DFT (PBEsol) gives Bi substituting for Ge in PtPdGeSi in P21/m (1 in 8) a density of states within about 0.4 eV of the Fermi level of 0.293 states/eV per atom.